A divacancy (V2) (v<sub>Si</sub>–v<sub>Si</sub>) in diamond cubic elemental silicon in Fd-3m, #227 (charge +1, spin 1/2, about C2h symmetry, nucleus: Si with 4 Si at 2.35 to 2.38 Å, 3.81 Å from the atom with the most spin, mean of 4 alike) was studied in r2SCAN on HSE06 geometries (remark: the ground state is unsure; not the lowest state that a search found; the isotropic part lacks core polarization), where its isotropic ²⁹Si hyperfine coupling a equals -16.9 MHz and its axial ²⁹Si hyperfine coupling b (A∥ = a + 2b) equals -1.78 MHz.

Within hybrid DFT (HSE06), C at an interstitial site (C<sub>i</sub>) in beta-trisilicon tetranitride (charge 0, spin 1, about Cs symmetry, nucleus: Si with 3 N at 1.72 to 1.73 Å and 1 C at 1.86 Å, 2.55 Å from the atom with the most spin, mean of 2 alike) (remark: the isotropic part lacks core polarization) is found to have an isotropic ²⁹Si hyperfine coupling a of -79.3 MHz and an axial ²⁹Si hyperfine coupling b (A∥ = a + 2b) of -4.88 MHz.

The N-N pair (N<sub>i</sub>–N<sub>i</sub>) in 4H-carborundum (4H polytype, charge +1, spin 1/2, about C1 symmetry, nucleus: Si with 4 C at 1.85 to 1.90 Å, 2.78 Å from the atom with the most spin) was studied in hybrid DFT (HSE06) (remark: this charge is never the stable one; the isotropic part lacks core polarization), where its isotropic ²⁹Si hyperfine coupling a equals -106 MHz and its axial ²⁹Si hyperfine coupling b (A∥ = a + 2b) equals -14.8 MHz.